At the RPBE level, the isolated Zn adatom on Ag(111) at an A step (square microfacet) (remark: the same calculation in r2SCAN+rVV10 missed its lab check on barriers) shows an Ea for hopping on the upper terrace of 0.046 eV, a hopping activation energy along the base of the step of 0.227 eV, an activation energy for hopping down over the step edge, starting at the upper edge of 0.053 eV, a ΔEES for the hopping mechanism, ETS(descent) − ETS(terrace) of 0.003 eV, a descent saddle-point energy for the exchange mechanism, relative to the upper-edge adsorption site of 0.190 eV and an Ehrlich-Schwoebel (ES) barrier, exchange mechanism, as descent saddle minus terrace saddle of 0.140 eV. According to r2SCAN, an O atom (bonded to 3 In; 2.67 Å from the defect) at interstitial H (charge -1; as H on metal; nearest metals Zn at 1.7 Å, In at 2.1 Å, In at 2.2 Å, In at 3.0 Å and In at 3.0 Å) in indium zinc oxide (amorphous, 2 In per 1 Zn) (remark: such values missed their lab check; a learned potential made the glass; usually not the lowest form at this charge) has a ¹⁷O C_Q of 4.16 MHz and a quadrupole asymmetry parameter η of 0.23. According to PBEsol, Cu substituting for Co at the coincidence interface of Si-terminated CoSi2(111) with bcc Ta(110) (one solute atom per 1.22 nm², matched at 5:8 surface cells, rotated by 24.7°, Ta strained by 0.5% and -1.5%) (remark: the same calculation in r2SCAN missed its lab check; an idealized interface, with no sites tried inside the Ta; the conductor would break within itself first) has a ΔW_sep per solute atom (Rice-Wang), solute on the Ta fracture surface, negative for embrittlement of 0.64 eV. At the r2SCAN with HSE06 band edges level, the Ru interstitial (Ru(i)) in Al7BN8 [Cm] (an ordered alloy) (remark: a lower state may be missing; the carriers may be the host's own; a charge may not be stable; a further charge may be stable) shows a lower limit of the stable charge states of -2 e. At the optB88-vdW on rev-vdW-DF2 geometries level, an ordered monolayer of the sulfonic acid C10H5F17O3S (R-SO3H → RSO3* + ½ H2, R = 1H,1H,2H,2H-perfluorodecyl) on unmodified cobalt (0001) (2.72 molecules per nm², 1 per cell) (remark: not checked against measurements; uncertain by about 0.2 μB) shows an adsorption-induced change in the spin magnetic moment of the ferromagnetic slab of -0.1 μB per molecule. At the r2SCAN+rVV10 + harmonic transition-state theory on rescaled rev-vdW-DF2 geometries and vibrations level, O out-diffusion at Si-terminated ZrSi2(021) (axes c < a < b, the most weakly bound atom of an adsorbed layer of 4.9 O atoms/nm² (3 per cell), with the others left on the surface, from its most stable site 2.58 to 5.16 Å deep to that up to 2.58 Å deep) (remark: not checked against measurements) shows a decadic logarithm of the 200 °C rate coefficient in s⁻¹ of 6.7, a decadic logarithm of the 300 °C rate coefficient in s⁻¹ of 7.8 and a decadic logarithm of the 400 °C rate coefficient in s⁻¹ of 8.6. At the LAK on r2SCAN geometries level, an O atom (bonded to 2 In and 1 Ga at 1.92 to 2.17 Å) in amorphous In-Ga-Zn-O (In:Ga:Zn = 3:1:1) (defect-free, quenched sample 5) (remark: such values missed their lab check; a learned potential made the glass) shows a ¹⁷O C_Q of 5.60 MHz. According to r2SCAN-D4//ωB97X-D3(BJ), the gas-phase ligand-exchange reaction Hf(CH3O)4 + AlCl3 → Hf(CH3O)3Cl + Al(CH3O)Cl2 (remark: not checked against measurements) has a ΔHr(T = 298 K) of -23.7 kJ mol⁻¹. At the HSE06 + one-dimensional multiphonon theory level, a Fe atom occupying a Ti lattice site (Fe(Ti)) in anatase (titania) (net spin 4 μB at charge +2 and 3 μB at charge +1) (remark: the same atoms are lower as another defect; the spin is unsure; the carrier changes its orbital on the way; from an extrapolated curve; other routes probably dominate; such values missed their lab check badly, and real capture can be far faster) shows a direct nonradiative multiphonon electron capture cross section at T = 300 K, initial charge state +2 of 2.6e-21 cm², a direct nonradiative multiphonon electron capture cross section at T = 150 K, initial charge state +2 of 4.9e-22 cm², a direct nonradiative multiphonon electron capture cross section at T = 450 K, initial charge state +2 of 1.8e-20 cm², a direct multiphonon rate coefficient for electron capture at T = 300 K into the defect with initial charge q = +2 of 3.2e-14 cm³/s and a local Arrhenius activation energy of the electron-capture cross-section σn at about 300 K, trap charge +2 before capture of 0.10 eV. At the r2SCAN level, a F atom occupying an O lattice site adjacent to the H interstitial (F(O)–H(i)) in rhombohedral LAO [R-3c] (charge 0, C1 symmetry, atom: the defect's H, with 1 Al, 1 F, 1 O and 2 La as neighbours) shows a highest single-atom vibrational wavenumber with all other atoms frozen of 1447 cm^-1, a ν̃_E (intermediate-stiffness axis, all other atoms fixed) of 1368 cm^-1 and an Einstein-oscillator wavenumber ν̃_E for one atom vibrating along its axis of smallest force constant in an otherwise rigid lattice of 1255 cm^-1. According to r2SCAN+rVV10, Cu on Sb's site in BiSbTe3 [P2/m] (an ordered alloy) has a closest copper–tellurium distance, charge state -2 of 2.52 angstrom and an off-center distance of the Cu dopant, charge state -2 of 1.24 angstrom. According to r2SCAN+rVV10, a single Al adatom on Al(111) with Ag in a quarter of its top layer (remark: not checked against measurements; the added element's arrangement is assumed) has a lowest hopping diffusion barrier of 0.239 eV and an energy barrier for the exchange mechanism with a surface atom of 0.486 eV. According to PBEsol on r2SCAN geometries, interstitially incorporated Ni in amorphous TiO2 (charge +3, Fermi level at mid-gap, mean over cells' lowest sites) (remark: not checked against measurements; a learned potential made the glass) has a solution energy referenced to bulk Ni of -0.19 eV and a solution energy (atomic Ni reference) of -5.65 eV. According to LAK with a full core hole on r2SCAN geometries, an O atom (of a hydroxyl; neighbours In at 2.26 Å (which has 6 O), In at 2.32 Å (5 O), In at 2.41 Å (6 O); H at 0.990 Å; 0.99 Å from the defect) at interstitial H (charge +1; as a hydroxyl; nearest metals In at 2.6 Å, In at 2.7 Å, In at 2.9 Å, In at 3.0 Å and In at 3.2 Å) in indium zinc oxide (amorphous, 5 In per 1 Zn) (1 eV broadening, energy scale calibrated to ZnO's measured peak) (remark: not checked against measurements; a learned potential made the glass) has an O K-edge XAS peak cross-section (1st of 3 peaks) of 0.93 Mb, a σ_peak (O K-edge, 2nd of 3 peaks) of 1.16 Mb and an absolute height of the 3rd of 3 oxygen K-edge absorption peaks of 1.00 Mb. According to HSE06, Be on Al's site next to Y on Al's site in wurtzite AlN [P63mc] (charge 0, spin 1/2, about C1 symmetry, nucleus: Al with 4 N at 1.85 to 1.92 Å, 1.92 Å from the atom with the most spin) (remark: the isotropic part lacks core polarization) has an aluminum-27 A-tensor principal value closest to zero of -22.2 MHz, a ²⁷Al principal hyperfine constant Aii (middle in magnitude) of -23.7 MHz and a largest-magnitude principal value of the ²⁷Al hyperfine tensor of -24.2 MHz. At the rev-vdW-DF2 with spin-orbit coupling level, a ZrS2 monolayer on a polar single-layer CuGaP2Se6 substrate (√3×√3 on 1×1 cells, rotated by 30°, the polar layer strained to fit, the polar layer's dipole away from ZrS2, which lies on its side without the Cu) (remark: not checked against measurements) shows a theoretical band gap of 0.42 eV.